{"formula": "Sc3C", "sg": "R-3m", "case": "(11-20) surface, 8.2 Å film", "xc": "r2SCAN", "surface energy [J/m2]": 1.6}
{"formula": "NbVMo2B4", "sg": "Amm2", "case": "(010) surface, 4.7 Å film", "xc": "MACE-MPA-0 (machine-learned potential)", "surface energy [J/m2]": 3.4}
{"formula": "cubic Pd3Ag", "sg": "Pm-3m, cubic", "case": "(311)-oriented surface, 10.6 Å thick film", "xc": "r2SCAN", "surface energy [J/m2]": 1.6}
{"formula": "CuInS2", "sg": "Pna21", "case": "(010) surface, 11.6 Å film", "xc": "r2SCAN+D3(BJ)", "surface energy [J/m2]": 0.7}
{"formula": "trigonal MgCd2Se3", "sg": "P-3m1, trigonal", "case": "(10-10)-oriented surface, 10.3 Å thick film", "xc": "MS2", "remark": "doubtful: it includes the strain energy of another functional's geometry", "surface energy [J/m2]": 0.7}
{"formula": "tetragonal CaMgY2", "sg": "P4/mmm, tetragonal", "case": "(110)-oriented surface, 10.6 Å thick film", "xc": "HSE06", "remark": "doubtful: it includes the strain energy of another functional's geometry", "surface energy [J/m2]": 0.8}
{"formula": "Ba2SeH2", "sg": "P-3m1", "case": "(10-11) surface, 17.3 Å film", "xc": "TPSS", "remark": "doubtful: it includes the strain energy of another functional's geometry", "surface energy [J/m2]": 0.6}
{"formula": "orthorhombic Mg3MoN3", "sg": "Cmcm, orthorhombic", "case": "(001)-oriented surface, 8.9 Å thick film", "xc": "HSE06", "remark": "doubtful: it includes the strain energy of another functional's geometry", "surface energy [J/m2]": 0.9}
{"formula": "orthorhombic dimolybdenum nitride (Mo2N)", "sg": "Pmmn, orthorhombic", "case": "(100)-oriented surface, 5.7 Å thick film", "xc": "PBEsol", "surface energy [J/m2]": 2.8}
{"formula": "rhombohedral Ti3Ru4Zn", "sg": "R-3m, rhombohedral", "case": "(11-20)-oriented surface, 6.4 Å thick film", "xc": "PET-MAD-S 1.6 (machine-learned potential)", "surface energy [J/m2]": 2.7}
{"formula": "Mg8Ga", "sg": "I4/mmm", "case": "(001) surface, 8.8 Å film", "xc": "r2SCAN+D3(BJ)", "surface energy [J/m2]": 0.9}
{"formula": "tetragonal HfTaSi", "sg": "I4/mmm, tetragonal", "case": "(001)-oriented surface, 7.2 Å thick film", "xc": "vdW-DF-cx", "surface energy [J/m2]": 2.2}
{"formula": "monoclinic CdHg4ZnS6", "sg": "Cm, monoclinic", "case": "(010)-oriented surface, 18.4 Å thick film", "xc": "Stillinger-Weber (force field)", "surface energy [J/m2]": 0.7}
{"formula": "tetragonal Zr4TiIn3", "sg": "I4/mmm, tetragonal", "case": "(100)-oriented surface, 6.5 Å thick film", "xc": "LDA", "remark": "doubtful: it includes the strain energy of another functional's geometry", "surface energy [J/m2]": 1.7}
{"formula": "cubic MnFe2Ge", "sg": "F-43m, cubic", "case": "(110)-oriented surface, 4.0 Å thick film", "xc": "HSE06", "remark": "doubtful: it includes the strain energy of another functional's geometry", "surface energy [J/m2]": 1.1}
{"formula": "orthorhombic ScZnSn", "sg": "Pnma, orthorhombic", "case": "(010)-oriented surface, 8.6 Å thick film", "xc": "LDA", "remark": "doubtful: it includes the strain energy of another functional's geometry", "surface energy [J/m2]": 1.5}
{"formula": "Sc3RhCo2Ge3", "sg": "Amm2", "case": "(010) surface, 22.1 Å film", "xc": "N12", "remark": "doubtful: it includes the strain energy of another functional's geometry", "surface energy [J/m2]": 2.2}
{"formula": "Y6GeTe3Se2", "sg": "C2/m", "case": "(010) surface, 12.4 Å film", "xc": "PBEsol", "surface energy [J/m2]": 0.9}
{"formula": "tetragonal K3In2Br5", "sg": "I4/mmm, tetragonal", "case": "(110)-oriented surface, 9.8 Å thick film", "xc": "r2SCAN", "surface energy [J/m2]": 0.1}
{"formula": "trigonal NiPt", "sg": "P3m1, trigonal", "case": "(11-20)-oriented surface, 8.0 Å thick film", "xc": "r2SCAN", "surface energy [J/m2]": 2.2}
{"formula": "tetragonal Ti2Ni2CuAl5", "sg": "P4/mbm, tetragonal", "case": "(100)-oriented surface, 13.0 Å thick film", "xc": "HSE12", "remark": "doubtful: it includes the strain energy of another functional's geometry", "surface energy [J/m2]": 2.1}
{"formula": "orthorhombic Na3Ca2TaO6", "sg": "Fddd, orthorhombic", "case": "(001)-oriented surface, 9.8 Å thick film", "xc": "r2SCAN", "surface energy [J/m2]": 1.1}
{"formula": "PdCu2Sn2", "sg": "P-6m2", "case": "(11-20) surface, 8.8 Å film", "xc": "HSE06", "remark": "doubtful: it includes the strain energy of another functional's geometry", "surface energy [J/m2]": 0.8}
{"formula": "tetragonal BaPt4In6", "sg": "I-42m, tetragonal", "case": "(001)-oriented surface, 10.0 Å thick film", "xc": "r2SCAN", "surface energy [J/m2]": 1.0}